Calculated properties

With r2SCAN+rVV10, we obtain for the etch step (*Si)2(*SiH)SiH + H(g) → (*Si)2SiH2 + *SiH• (H• breaking the Si-Si dimer bond; biaxially strained by -2%) on Si(100)-2×1 with the dangling bond of every dimer atom saturated by one H (1.14 nm² cell) (remark: not checked against measurements) a product energy minus the sum of the isolated reactant energies of -1.27 eV. With r2SCAN+rVV10, we obtain for wurtzite Zn0.67Mg0.33O with Sr on 8.33% of the cation sites (stress-free, one quasi-random Zn28Mg16Sr4O48 cell) (remark: not checked against measurements) an ε$_⊥$(0) relative to c at fixed strain of 7.60 and a low-frequency dielectric constant for E ∥ c, clamped cell of 8.82. With PBE0-D3(BJ), we obtain for the gas-phase reaction AsEtCl2 → AsCl2 + Et a bond dissociation enthalpy, ΔH_298 of 247.1 kJ/mol and a ΔS$_{rxn}$ at 298 K and 1 bar of 191 J/(mol K). With rev-vdW-DF2, we obtain for the band of the O-H stretch of hydrogen-bonded OH bonded to three Al (one mode per cell) on a-Al$_2$O$_3$ terminated by OH at an areal density of 7.2 nm⁻² (1.1 nm² cell) (remark: one small patch, and a learned potential made the glass) an avg. bond length (stretching bonds) of 1.068 Å. Calculations on ZrCu (P2$_1$/m, #11) (r2SCAN structure, axes a < b < c) with PBEsol + Boltzmann transport with a constant mean free path (remark: the same calculation in r2SCAN missed its lab check; the lattice has imaginary phonons at 295 K in one or more functionals; the mean Hall coefficient's sign depends on the scattering that is assumed) yield a 295 K Hall concentration (unsigned, from the mean Hall coefficient) of 30.6 ×10²² cm⁻³ and a ratio of Hall mobility to mean free path (in nm) at 295 K of 0.135 cm²/Vs. With r2SCAN+rVV10, we obtain for C_S in a penta-PdS$_2$ single layer without substrate (remark: not checked against measurements) a formation energy when neutral (from graphite and α-S) of 2.60 eV. With r2SCAN+rVV10 on r2SCAN geometries, we obtain for Ge interstitial in a-InGaZnO$_4$ (charge +4, mean over cells) (remark: not checked against measurements; a learned potential made the glass; a saddle is unconfirmed; charge or spin leaves the guest in some cells; a lower path may be missing) a ΔE‡ for 10 Å migration from the lowest-energy site of 5.25 eV. Calculations on Be-doped Al$_{0.75}$Sc$_{0.25}$N in the planar-constrained layered hexagonal phase (12.5% cation substitution, compensating vacancies at 4.17% of N sites) (stress-free, one quasi-random Al30Sc12Be6N46 cell) with r2SCAN (remark: not checked against measurements) yield a unit-cell dimension a of 3.376 Å and a lattice constant c of 4.224 Å. Calculations on the reaction NH2* → NH* + H* on Rh(111) precovered with 6.0 NH per nm² (1.01 nm² cell) with r2SCAN+rVV10//rev-vdW-DF2 (remark: not checked against measurements; the slab's lower magnetic state isn't used) yield a Δ$_r$E for separately adsorbed species of -0.01 eV. Calculations on the pre-reaction complex of the gas-phase ligand exchange Ga(CH$_3$)$_3$ + SiH$_3$N(CH$_3$)$_2$ → Ga(N(CH$_3$)$_2$)(CH$_3$)$_2$ + SiH$_3$CH$_3$ (singlet) with r2SCAN-D4//ωB97X-D3(BJ) (remark: not checked against measurements) yield a ΔH(298 K) relative to separated reactants of -68.8 kJ/mol. With r2SCAN, we obtain for P at the coincidence interface of Rh(111) with N-terminated WC-type TaN(0001) (one solute atom per 1.00 nm², matched at 16:13 surface cells, rotated by 13.9°, TaN strained by 1.5% and 1.5%) (remark: this method missed its lab check; an idealized interface, with no sites tried inside the TaN; the host has moments that may be an artifact; the fracture surfaces are metastable) an effect of solute on work of separation, per solute atom, Rice-Wang (positive = cohesion-enhancing, negative = embrittling), TaN-side fracture surface carrying the solute of 0.08 eV and a segregation-induced change in W$_{sep}$ per unit area (solute staying on the TaN fracture surface) of 0.01 J/m^2. Calculations on the reaction HfCl* + 3 F* → Hf vacancy + HfF3Cl(g) at a top Hf atom (originally bonded to already come out onto the surface, 6.3 Å from its site, and has 6 F) on fluorinated monoclinic HfO2(-111), with 18.3 F per nm² (in a rebuilt form of the surface, 1.31 nm² cell) with r2SCAN+rVV10 (remark: not checked against measurements; the surface has many rebuilt forms, and lower ones may exist; the surface is metastable, as it has a lower form) yield an E$_{des}$ of the etch product of 2.81 eV. With PBEsol, we obtain for the band of the C-C stretch of CH bonded to two C and Hf (the higher in wavenumber of 2 such; 2 modes per cell) at the reacting site after the step N-H* + HfCp(NMe2)3 → N-Hf(C5H5)(NMe2)2* + HNMe2 on β-Si$_3$N$_4$(0001) functionalized with NH$_2$ at 6.0/nm² and NH at 6.0/nm² (1.5 nm² cell) (remark: not checked against measurements; the product may have lower forms; rough, from few k-points) an absolute IR intensity A per cell (E ∥ surface, both directions summed) of 2.4 km/mol. With HSE06-D3(BJ)//r2SCAN+rVV10, we obtain for the reaction N-AlMe(OiPr)* + NH2 → N-Al(OiPr)(CH2)* + NH3 (hydrogen abstraction by a radical; following N-H* + AlMe2(OiPr) → N-AlMe(OiPr)* + CH4; the grafted Al is bonded to one N and one NH2 of the surface) on (NH$_2$ + H)/AlN(10-10) at a coverage of one NH$_2$ on each surface Al and one H on each surface N (0.93 nm² cell) an energy of the slab's lowest unoccupied state relative to the vacuum level after reaction and removal of any gas-phase product of -2.19 eV. With transition-state theory on optB88-vdW//r2SCAN+rVV10, we obtain for the reaction [CH3O3S]* + HfCp(NMe2)3 → NMe2* + [CH3O3S]Hf(C5H5)(NMe2)2 (HfCp(NMe2)3 = (cyclopentadienyl)tris(dimethylamido)hafnium) at a full inhibitor layer of methanesulfonic acid (bound by MeSO3H → CH3SO3* + ½ H2; 5.4 per nm²) on bare Cu(111) (1.48 nm² cell, gas at 10 Pa) (remark: not checked against measurements; a surface atom is drawn up, over an unknown barrier; an inhibitor lifts off the surface, over an unknown barrier; from a constrained structure, not a true saddle; the reference layer relaxed to a lower form; with estimated vibrations) a base-10 logarithm of the per-site net rate in s⁻¹ at 150 °C, assuming no competing reactions of -11.8, a base-10 logarithm of the per-site net rate in s⁻¹ at 250 °C, assuming no competing reactions of -10.1 and a base-10 logarithm of the per-site net rate in s⁻¹ at 350 °C, assuming no competing reactions of -8.8. With r2SCAN+rVV10 with PBEsol's Born charges and ε∞, we obtain for the Ruddlesden-Popper phase Sr$_3$Ti$_2$O$_7$ with 2 Hf substituted for Ti in a cell of 2 formula units (lowest arrangement found, stress-free, space group Cc, the ideal Ruddlesden-Popper cell's axes a ≤ b, single domain at 0 K and fixed strain) (remark: this method missed its lab check; seems to include a switch that may be irreversible; the cell is polar, so this may be a frozen ferroelectric's response) a dielectric constant along b between fields of ±1 MV/cm of 126, an electric-field-induced polarisation at 1 MV/cm along the stiffer of +b and −b of 4.85 μC/cm2, a W$_{st}$ (1 MV/cm, E ∥ b, stiffer sense) of 2.23 J/cm³, an induced dipole moment per unit volume at 1 MV/cm along the dielectrically softer sense of b of 17.28 μC/cm2 and an ESD at 1 MV/cm along b (softer bias polarity) of 3.89 J/cm³. Calculations on the 1/2⟨110⟩{001} edge dislocation in Ge (Fd-3m, #227) (Burgers vector 1/2⟨110⟩, line along ⟨110⟩, glide plane (001), core structure: 5/7 ring, dipole array with cores 20 Å apart) with r2SCAN (remark: the same calculation in HSE06 missed its lab check; the cell has little or no gap, so it may not be converged; the crystal between the cell's cores is strongly sheared; bands overlap or are partly filled) yield a highest occupied level relative to the bulk VBM (bulk band gap 0.34 eV) of 0.09 eV and a lowest unoccupied level relative to the bulk VBM (bulk band gap 0.34 eV) of 0.07 eV. Calculations on interstitial F diffusion in Ru (P6$_3$/mmc, #194) with r2SCAN (remark: not checked against measurements; reaching this path from the most stable site may cost more) yield a classical energy barrier to three-dimensional migration (no ZPE) of 0.96 eV and a ZPE-corrected migration barrier for 3D diffusion of 0.93 eV. Calculations on Au migration by the vacancy mechanism in C54 TiSi2 (Fddd) (path: the lowest for long-range travel along one line, on Ti's site, paired with a vacancy of Ti) with RPBE (remark: not checked against measurements) yield a migration barrier E$_m$ of 4.08 eV. Calculations on a Cd substitutional on Zn in ZnO (neutral) with HSE06 (partly with r2SCAN force constants) + T-matrix (remark: not checked against measurements) yield a phonon frequency at the scattering resonance of 2.3 THz. Calculations on the elementary step HCHO* → HCO* + H* on Si-terminated MoSi$_2$(10-11) (hexagonal phase) with harmonic transition-state theory on optB88-vdW//rev-vdW-DF2 (remark: the same calculation in rev-vdW-DF2 missed its lab check on barriers) yield a base-10 logarithm of the forward reaction rate constant in s⁻¹ at 200 °C of 3.5, a base-10 logarithm of the forward reaction rate constant in s⁻¹ at 300 °C of 5.1, a base-10 logarithm of the forward reaction rate constant in s⁻¹ at 400 °C of 6.3, a base-10 logarithm of the per-site reverse rate constant in s⁻¹ at 300 °C and unit coverages of 5.0 and a log10 γ at 300 °C, γ = reaction probability per gas-surface collision of 0.0. With optB88-vdW//r2SCAN+rVV10, we obtain for H2 adsorbed on Cu2O(100) with 5.6 bridging OH per nm² (a model of copper's native oxide), carrying the product of O-H* + RuO4 → O-RuO3(OH)* (1.43 nm² cell) (remark: not checked against measurements; the precursor's own reaction is doubtful) a molecular adsorption energy (negative if bound) of -0.10 eV. Calculations on the reaction iPr-amd* → CH3CH(CH3)NC(CH3)NC(CH3)CH3* + H* on Al/Ni-terminated NiAl(110) (iPr-amd: N,N'-diisopropylacetamidinate) with rev-vdW-DF2 yield a r(C···H) of the scissile bond in the transition structure of 1.65 Å, a modulus of the imaginary harmonic frequency of the transition structure on a rigid slab of 628 cm^-1, a net adsorbate charge at the transition state from Bader analysis of -1.41 e and a zero-point energy correction to the forward activation energy of -0.21 eV. Calculations on an O atom (bonded to 2 In and 1 Ga; 3.82 Å from the defect) at an O vacancy holding two H (charge 0; as two H on metals; the missing O was bonded to 3 In and 1 Ga; nearest metals Ga at 1.9 Å, In at 2.2 Å, In at 2.3 Å, In at 2.5 Å and In at 3.4 Å) in amorphous InGaO_x (In/Ga = 2/1) with HSE06 on r2SCAN geometries (remark: such values missed their lab check; a learned potential made the glass) yield a ¹⁷O QCC (C_Q) of 5.42 MHz. With PBE0-D3(BJ), we obtain for the gas-phase reaction SiF2(OH)2 → SiF(OH)2 + F a bond dissociation enthalpy, ΔH_298 of 656.8 kJ/mol and a ΔS$_{rxn}$ at 298 K and 1 bar of 145 J/(mol K). With PBE0-D3(BJ)//ωB97X-D3(BJ), we obtain for the gas-phase DEA reaction SiF$_3$(NiPr$_2$) + e⁻ → SiF$_2$(NiPr$_2$)⁻ + F (remark: not checked against measurements) a 0 K thermochemical threshold energy of 5.12 eV. Calculations on H_i in a-Ga-Zn-O (Ga:Zn = 2:1) (mean over sites) with r2SCAN + transition-state theory (remark: a learned potential made the glass; not checked against measurements; in r2SCAN it would probably ionise first at some sites) yield a log10 of the hop rate (s⁻¹) for the lowest-barrier H jump between metal atoms, charge state -1, 100 °C of 1.9, a log10 of the hop rate (s⁻¹) for the lowest-barrier H jump between metal atoms, charge state -1, 250 °C of 5.0 and a log10 of the hop rate (s⁻¹) for the lowest-barrier H jump between metal atoms, charge state -1, 400 °C of 6.8. With RPBE//rev-vdW-DF2, we obtain for Ta(CH$_2$) on Al-terminated Al$_3$Ta(110) (remark: the same calculation in rev-vdW-DF2 missed its lab check) a formation energy referenced to solid Ta and gas-phase CH$_4$ and H$_2$ of 2.53 eV. Calculations on a vacancy of Hf next to interstitial H in HfSiO4 (I41/amd) (in its lowest form at each charge) with DD-r2SCAN (remark: not checked against measurements) yield a (-1/-3) thermodynamic transition level above the valence band edge of 2.56 eV, a pressure coefficient of the (-1/-3) transition level relative to the valence band maximum of 15 meV/GPa and a pressure coefficient of the depth of the (-1/-3) charge transition level below the conduction band edge of 9 meV/GPa. Calculations on a Zn atom (bonded to 4 O at 1.91 to 2.03 Å) in InGaZnO$_4$ (amorphous) (defect-free, quenched sample 4) with LAK on r2SCAN geometries (remark: such values missed their lab check; a learned potential made the glass) yield a QCC C_Q for Zn-67 of 17.1 MHz. With PBEsol, we obtain for ruthenium replacing tungsten at the pure screw (1/2)⟨111⟩ dislocation in W (Im-3m, #229) (Burgers vector 1/2⟨111⟩, line along ⟨111⟩, one defect per 8.2 Å of line) a distance between Ru and its closest neighboring atom in the bulk of 2.74 Å and a Löwdin atomic charge on Ru (bulk) of 0.20 e. With LDA, we obtain for zinc and silicon co-doped AlN, hexagonal BN-like polymorph with planarity enforced, 8.33% and 8.33% of cation sites respectively (clamped to the wurtzite phase's (0001) plane at -3% biaxial strain, one quasi-random Al40Zn4Si4N48 cell) (remark: not checked against measurements) an energy difference from the wurtzite film, E − E$_{film}$(wurtzite) of 672.0 meV per formula unit.